Computed values

TS2 structure for aqueous-phase Si–Ge scission of Si(OH)<sub>2</sub>F-GeH<sub>3</sub> (a molecular model of SiGe) by the HF<sub>2</sub>⁻ anion, 3 further explicit waters, etchant at 1 mol/L, associative path; at this point: Si-Ge breaks / ωB97M-V/SMD//B3LYP-D4 / Si-Ge Wiberg bond order (bond to the leaving group) 0.23 / partial charge on the central Si from IAO population analysis 1.97 e / IAO partial charge of the leaving germanium atom -0.34 e
SiH<sub>2</sub>I<sub>2</sub>* → SiH<sub>2</sub>I* + I* on Co-precovered Co/Si-terminated CoSi(100) (20.5 Co/nm²), lateral cell area: 1.17 nm² / rev-vdW-DF2 (remark: not checked against measurements; an adsorbed state may be short-lived; it may split as it lands) / ΔE<sub>rxn</sub> (species adsorbed separately) -2.57 eV
surface reaction SiH<sub>2</sub>I<sub>2</sub>* → SiHI<sub>2</sub>* + H* on CsCl-type RuSi (110), Ru/Si-terminated, carrying 7.2 Cl per nm² beforehand, lateral cell area: 0.97 nm² / rev-vdW-DF2 (remark: this method missed its lab check on clean surfaces' barriers; the layer rearranges into a higher form than its reference, and a lower one may exist; the surface itself rearranges) / E<sub>a</sub> of the reverse step, with the products adsorbed apart as the reference 0.88 eV
an O vacancy with added N near the interface of Al2O3 on Ge(001), 0.4 Å into the amorphous Al2O3 from interface 1, the upper (001) face of Ge against Al2O3 / TASK (remark: one site in one model; one charge is only metastable; the same calculation in HSE06 missed its lab check) / (+1/0) charge transition level above the Ge VBM -0.17 eV
the reaction CNH2* → NH2* + C* on Mo/Si-terminated tetragonal MoSi2(110) / r2SCAN+rVV10//rev-vdW-DF2 (remark: not checked against measurements) / ΔE<sub>rxn</sub> (species adsorbed separately) -0.30 eV
unsupported (110) slab of rutile TiO<sub>2</sub> (space group P42/mnm) containing 6 cation layers, 2×1 cell, bare, doped with 1 N for O and 1 F for O per 38 Å² cell, dopants in the second cation layer / r2SCAN on r2SCAN+rVV10 geometries (remark: the same calculation in r2SCAN+rVV10 missed its lab check) / energy change on dopant segregation from the middle of the slab (negative if energetically preferred) 0.052 eV per N
oxygen-doped 4H-SiC (P6_3mc) with [O_C] = 7.6×10²⁰ cm⁻³ (1.56% of that sublattice), periodic neutral impurity centers of C<sub>1h</sub> symmetry, pseudo-cubic site with a first shell of 4 Si, pristine r2SCAN lattice vectors, non-SOC calculation / HSE06 on r2SCAN geometries (remark: not checked against measurements; another form is close in energy, and other methods may prefer it; other states lie between the host-like edges) / calculated bandgap shift upon doping, measured between the host-like band edges 0.063 eV / calculated bandgap from the top of the filled bands to the bottom of the empty bands in the doped cell, on the sampled k-mesh 2.022 eV
aqueous SiH(OH)<sub>2</sub>-GeH<sub>3</sub> + HF + H<sub>3</sub>O⁺ reaction (Si–Ge cleavage, SiGe cluster model), reactants plus 3 explicit H2O, preformed etchant complex conc. 1 M, associative mechanism / r2SCAN-D4/SMD//B3LYP-D4 (remark: this method missed its lab check) / ΔG<sub>RC</sub> relative to isolated reactants (T = 25 °C) 22.1 kJ/mol / first transition-state free energy with respect to infinitely separated reactants (silicon–fluorine bond formation and hydrogen transfer, 25 °C) 66.8 kJ/mol / G<sub>rel</sub> of the 1st intermediate (adduct, T = 25 °C, referenced to separated reactants) 47.2 kJ/mol / Gibbs free energy of TS2 (Si–Ge bond cleavage) relative to the separated reactants at 25 °C 75.3 kJ/mol / Gibbs free energy of the second intermediate (bond cleaved, new group on the central atom) relative to the separated reactants at 25 °C 49.8 kJ/mol / G(product complex) − G(separated reactants) at 25 °C -90.4 kJ/mol
ZnTe (space group F-43m) doped with Cl to 1.1×10²¹ cm⁻³ (6.25% substitution of Te), regular array of uncharged dopant atoms, r2SCAN+rVV10-optimized cell of the undoped host, spin-orbit effects omitted / LAK on r2SCAN geometries (remark: not checked against measurements) / energy of the L valley above the CBM (undoped) 0.256 eV / doping-induced shift of the L valley relative to the conduction band edge 0.324 eV
OSG (SiCOH) with one methyl group per three Si atoms (modeled as Si<sub>30</sub>C<sub>10</sub>O<sub>55</sub>H<sub>30</sub>), reaction Si-O + H2S → Si-SH + H-O of one molecule with one Si-O bond, in the transition-state structure for one 1.63 Å bond of the attacked SiO4 unit, selected for a low-energy TS, the leaving O bridging 2 Si at an angle of 126° / r2SCAN+rVV10 (remark: the glass is a bond-switching model) / ν<sub>imag</sub> (rest of the glass frozen) 827 cm⁻¹ / Si···O separation of the attacked centre and the leaving atom 1.86 Å / Si–S distance (attacked atom to the molecule's S) 2.40 Å / distance between the attacking molecule's sulfur and the transferring hydrogen 1.61 Å / distance of the transferred hydrogen atom from the leaving oxygen atom 1.23 Å
OH-covered monoclinic HfO<sub>2</sub>(-111) (2.3 terminal OH nm⁻², 2.3 bridging OH nm⁻²), band of the rock of CH2 bonded to C and Si (mixed with the rock of CH3 bonded to C; rock of CH2 bonded to two C; the higher in wavenumber of 2 such; one mode per cell) at the reacting site after the step O-H* + Si(nPr)Cl3 → O-Si(nPr)Cl2* + HCl, A<sub>cell</sub> = 1.3 nm² / PBEsol (remark: such values missed their lab check in r2SCAN+rVV10; the product may have lower forms) / harm. freq. 780 cm⁻¹
hafnium diboride [P6/mmm, No. 191], point defect Sc<sub>Hf</sub>, chemical-potential range limited by precipitation of the pure elements or by vacancies forming spontaneously, without other compounds as competing phases / optB86b-vdW on r2SCAN geometries (remark: not checked against measurements; may not be converged with the cell's size) / solution energy of Sc under Hf-rich conditions, relative to bulk Sc -0.13 eV / solution energy of Sc under B-rich conditions, relative to bulk Sc -3.25 eV
amorphous ternary oxide containing gallium and zinc in a mole ratio of 2 to 1, Ga atom (neighbours O at 1.87, 1.91, 1.93, 1.93 and 2.07 Å; nearest metal Ga at 2.99 Å; 5.38 Å from the defect) at an O vacancy holding one H (charge 0; as H on metal; the missing O was bonded to 2 Ga and 1 Zn; nearest metals Zn at 1.7 Å, Ga at 1.8 Å, Ga at 2.2 Å, Zn at 3.8 Å and Zn at 3.8 Å) / r²SCAN (remark: not checked against measurements; a learned potential made the glass; the structure isn't a minimum in HSE06; it may ionize in a larger cell; this method's Ga and In couplings were 30 to 70% too small in two measured radicals; the isotropic part lacks core polarization; this form is never the stable one in HSE06) / ⁶⁹Ga Fermi-contact hyperfine constant 134 MHz / principal value of A(⁶⁹Ga) with the smallest magnitude 132 MHz / principal ⁶⁹Ga hyperfine coupling constant of intermediate magnitude 132 MHz / ⁶⁹Ga hyperfine principal value (largest in magnitude) 138 MHz
2H-WSe<sub>2</sub> (P63/mmc) with 12.5% of the W atoms replaced by Re (2.0×10²¹ cm⁻³), bulk vdW solid, neutral dopant array, undoped-host lattice parameters from r2SCAN+rVV10, site point group mm2, SOC off / LAK on r2SCAN+rVV10 geometries (remark: not checked against measurements; another form is close in energy, and other methods may prefer it; its carriers are neither clearly free nor bound) / calculated average energy above E<sub>v</sub> of the dopant-induced gap band in the majority-spin channel 0.71 eV / calculated in-gap impurity band minimum above the VBM (majority spin) 0.35 eV / calculated highest energy of the dopant-induced gap band in the majority spin channel with respect to the VBM 1.03 eV / occupied fraction of the impurity-derived majority-spin gap states 95 % / fraction of the majority-spin in-gap impurity band localized on Re 31 % / weight on the first coordination shell of Re of the majority-spin impurity band (IB) within the bandgap 18 %
the reaction RhH(CO)4* → RhH(CO)3* + CO* on Rh(111) precovered with 9.9 H per nm², 1.01 nm² cell / harmonic transition-state theory on r2SCAN+rVV10//rev-vdW-DF2 (remark: the same calculation in rev-vdW-DF2 missed its lab check on clean surfaces' barriers; an adsorbed state may be short-lived; it may split as it lands; the slab's lower magnetic state isn't used; may be too fast, as any rise to the separated fragments isn't counted) / log10(k<sub>1</sub>/s⁻¹), forward step, T = 200 °C 12.5 / log10(k<sub>1</sub>/s⁻¹), forward step, T = 300 °C 12.5 / log10(k<sub>1</sub>/s⁻¹), forward step, T = 400 °C 12.5
SiC [P63mc], recoiling C atom, 4H polytype, on one of the polytype's inequivalent sites, bonded to 4 Si, 192-atom cell at 0 K, kicked about 3° off the line of one of its bonds, away from that neighbour, 68° from pointing at a bonded neighbour, 112° from the c axis, on a line that passes 1.6 Å from the Si atom 3.2 Å ahead, one trajectory after a recoil of 22.6 eV / r2SCAN molecular dynamics / E<sub>pot</sub>(t = 24.41 fs) − E<sub>pot</sub>(perfect crystal) 16.12 eV / E<sub>pot</sub>(t = 36 fs) − E<sub>pot</sub>(perfect crystal) 18.19 eV / E<sub>pot</sub>(t = 54.6 fs) − E<sub>pot</sub>(perfect crystal) 18.48 eV / E<sub>pot</sub>(t = 80.75 fs) − E<sub>pot</sub>(perfect crystal) 18.11 eV / E<sub>pot</sub>(t = 122.53 fs) − E<sub>pot</sub>(perfect crystal) 17.04 eV / E<sub>pot</sub>(t = 180.21 fs) − E<sub>pot</sub>(perfect crystal) 16.71 eV
β-phase Ga<sub>2</sub>O<sub>3</sub> (010) facet with a hydroxyl layer of 5.8 terminally bound and 5.8 bridge-bonded OH per nm², surface O atom (bonded to 2 Ga, and to Zr of the adsorbate; 1.6 Å below the adsorbate-free surface's top heavy atom) beside the adsorbed product of the step O-H* + ZrCp(NMe2)3 → O-Zr(C5H5)(NMe2)2* + HNMe2, adsorbate coverage of 0.73 per nm² / r2SCAN on r2SCAN+rVV10 geometries (remark: the product may have lower forms) / Q<sub>Bader</sub> of O (ground state) -1.30 e / Bader charge on O in the core-hole state, including the charge of the hole -0.79 e
amorphous ternary oxide containing gallium and zinc in a mole ratio of 1 to 5, O atom (neighbours Zn at 1.84 Å (which has 4 O), Zn at 1.88 Å (4 O), Zn at 1.89 Å (4 O); 3.46 Å from the defect) at an O vacancy holding one H (charge -1; as H on metal; the missing O was bonded to 4 Zn; nearest metals Zn at 1.6 Å, Zn at 1.8 Å, Zn at 2.1 Å, Zn at 2.3 Å and Zn at 3.1 Å) / r²SCAN (remark: not checked against measurements; a learned potential made the glass; it may ionize in a larger cell; metals trap two of the electrons, and in HSE06 such forms are almost never as stable as charge +1; without the cell's charged background, about 0.2 eV higher per unit of positive charge; with the core hole its sign may differ) / O 1s BE shift (initial state only) vs. mean O BE of the defect-free film -0.70 eV / defect-induced initial-state shift in the O 1s binding energy of the same atom -0.61 eV
substitutional Sc at the Al site 4.1 Å below the Al/Co-terminated CoAl(110) surface / BEEF-vdW on rescaled rev-vdW-DF2 geometries (remark: the same calculation in rev-vdW-DF2 missed its lab check on pure metals) / ΔE<sub>sub</sub> (Sc from Sc(s), Al to Al(s)) 0.68 eV
C [Fd-3m], Li on C's site, charge +1, spin 1, about C3v symmetry, nucleus: C with 4 C at 1.54 to 1.57 Å, 4.45 Å from the atom with the most spin, mean of 3 alike / PBEsol on HSE06 geometries (remark: may be spin-contaminated) / isotropic ¹³C hyperfine coupling constant -2.41 MHz / axial component b of the carbon-13 hyperfine tensor (A∥ = a + 2b) -0.63 MHz / atomic spin population (Voronoi partitioning) -0.009 electrons
(Ca, Zr)-codoped w-AlN with Ca on 8.33% and Zr on 8.33% of cation sites, +1% biaxially strained (0001) film, disorder represented by a single Al<sub>40</sub>Ca<sub>4</sub>Zr<sub>4</sub>N<sub>48</sub> SQS, concerted polarization flip through the flat-layered hexagonal structure / PBEsol (remark: the same calculation in r2SCAN+rVV10 missed its lab check; real films switch at far lower fields) / intrinsic coercive field from the maximum slope of the switching path, forward 24.0 MV/cm / intrinsic coercive field from the maximum slope of the switching path, backward 23.0 MV/cm
bare Ge(100) with asymmetric dimers in a p(2×2) arrangement, reaction SiH(NMe2)3 → SiH(NMe2)2* + NMe2* (dissociative adsorption), lateral cell area of 1.28 nm² / r2SCAN+rVV10 / ZPE correction to the activation barrier, relative to the adsorbed state -0.04 eV / zero-point energy correction to the transition-state energy relative to the separated reactants -0.01 eV / ZPE correction to the adsorption energy of the unreacted adsorbed state 0.04 eV / ZPE(product) − ZPE(separated reactants) -0.01 eV
molybdenum phosphide [P-6m2, No. 187], In impurity, chemical-potential range limited by precipitation of the pure elements or by vacancies forming spontaneously, without other compounds as competing phases / optB86b-vdW on r2SCAN geometries (remark: not checked against measurements) / equilibrium activation energy for diffusion by the interstitial mechanism, relative to its most stable site (Mo-rich limit) 7.73 eV / equilibrium activation energy for diffusion by the interstitial mechanism, relative to its most stable site (P-rich limit) 7.06 eV
(001) surface of SnF<sub>4</sub>, reaction Sn* + 4 F* + 3 SiBr4(g) → Sn vacancy + SnFBr3(g) + 3 SiFBr3(g) at a top Sn atom (originally bonded to 6 F), A = 1.65 nm² per surface cell / r2SCAN+rVV10 (remark: this method missed its lab check on which materials etch) / overall energy of reaction per atom etched 1.24 eV
GaP(110) surface without adsorbates, neutral Al atom on Ga's site, lateral cell area of 1.25 nm² / r2SCAN+rVV10 / mean bond distance from Al in the top atomic layer to neighbouring host atoms 2.32 Å / d<sub>mean</sub> of the Al–host bonds, Al in the 2nd atomic layer 2.37 Å / average bond distance ⟨r⟩ to the surrounding host atoms for Al in the third atomic plane 2.36 Å / mean length of the Al atom's bonds to the host in the fourth atomic layer 2.36 Å / d<sub>avg</sub> of the Al–host bonds with Al in atomic layer 6 2.36 Å
bare Ag(111), ordered monolayer of the thiol C11H24OS (R-SH → RS* + ½ H2, R = 11-hydroxyundecyl), 4.63 molecules per nm², 1 per cell / rev-vdW-DF2 (remark: this kind of calculation missed its lab check; without the metal adatoms that real thiolates bind; such tilts were far too large) / chain tilt angle from the surface normal 38 deg
Al-site Zn near the a-Al<sub>2</sub>O<sub>3</sub>/a-InGaZn<sub>4</sub>O<sub>7</sub> interface, distance to interface 2 = 5.1 Å, in a-Al<sub>2</sub>O<sub>3</sub>, O coordination number 5 / r²SCAN (remark: one site in one model; shallow levels aren't counted) / equilibrium trap charge state with E<sub>F</sub> at E<sub>v</sub> of a-InGaZn<sub>4</sub>O<sub>7</sub> 0.00 e / stable charge state with the Fermi level at the conduction band minimum of a-InGaZn<sub>4</sub>O<sub>7</sub> -1 e
amorphous indium gallium zinc oxide with an atomic ratio of In:Ga:Zn = 2:1:3, H atom (neighbours Zn at 1.74 Å (which has 2 O), Zn at 1.79 Å (3 O), Zn at 2.09 Å (4 O), Zn at 2.17 Å (4 O); nearest O at 2.51 and 2.59 Å) at an O vacancy holding one H (charge -1; as H on metal; the missing O was bonded to 1 In and 2 Zn; nearest metals Zn at 1.2 Å, In at 1.8 Å, Zn at 2.0 Å, Zn at 3.2 Å and Zn at 3.3 Å) / LAK on r2SCAN geometries (remark: such values missed their lab check, which had only other elements; a learned potential made the glass; it may ionize in a larger cell; metals trap two of the electrons, and in HSE06 such forms are almost never as stable as charge +1) / ²H C_Q -0.036 MHz / quadrupolar asymmetry 0.60
cobalt disilicide [Fm-3m, No. 225], (111) cleavage with Sn replacing Si atoms at the fracture plane, CaF2-type structure, Sn areal density 2.05 nm⁻² or 1 per 4 in-plane primitive cells, neutral supercell, cut between layers spaced 1.53 Å, Si outermost on both faces, Sn residing on the relaxed cleaved surface / r²SCAN / WF (of the face with Sn) 4.83 eV
monoclinic zirconium dioxide, Cl<sub>O</sub>–Si<sub>Zr</sub>, lowest-energy structure taken separately for each charge / DD-r2SCAN (remark: not checked against measurements) / P<sub>min</sub> (q = +1, E<sub>F</sub> at VBM), lowest principal value of the elastic dipole tensor P<sub>ij</sub> (P > 0 for expansion) -8.3 eV / middle of the three eigenvalues of the elastic dipole P, charge state q = +1, Fermi level pinned at the VBM, P > 0 for expansion -0.5 eV / largest principal value of the elastic dipole tensor in charge state +1 with the Fermi level at the VBM (positive for lattice expansion) 17.0 eV
NaCl-type GaN with 12.5% Be and 12.5% Sn substitution on the cation sublattice, stress-free, Ga<sub>36</sub>Be<sub>6</sub>Sn<sub>6</sub>N<sub>48</sub> SQS supercell, one configuration / LDA (remark: the same calculation in HSE06 missed its lab check) / calculated bandgap energy (counting any defect levels) 1.09 eV
stibnite (antimony sulfide), point defect Sn<sub>S</sub>, substituting at Wyckoff site 4c with 3 Sb around it at a mean 2.75 Å, best-case growth environment for doping, Sn at -0.51 eV and S at -0.53 eV versus their elemental reservoirs / r2SCAN+rVV10 with HSE06 band edges (remark: an unsure finite-size correction; not checked against measurements) / defect formation energy ΔH<sub>D</sub>,q (q = +6, E<sub>F</sub> = E<sub>V</sub>) -2.23 eV